Task: estimate the r2SCAN+rVV10 result for tetragonal (P42/nmc) ZrO2 with Al on 6.25% of the cation sites and compensating vacancies on 1.56% of the O sites (clamped to the polar phase's (111) plane at -3% biaxial strain, in its own lowest orientation, one quasi-random Zr30Al2O63 cell) (remark: this method missed its lab check).
Answer: energy relative to the antipolar Pbca film -45.7 meV per formula unit

Task: estimate the DFT (PBEsol) result for t-HfO2:Al (P42/nmc) with 6.25% Al on the cation sublattice and 1.56% charge-compensating V_O on the O sublattice (-3% biaxial strain relative to the polar phase's (111) plane, lowest-energy orientation for this phase, one Hf30Al2O63 SQS cell) (remark: the same calculation in r2SCAN+rVV10 missed its lab check; the tetragonal cell is distorted, and is tetragonal only on average).
Answer: energy relative to the antipolar Pbca film -37.1 meV per formula unit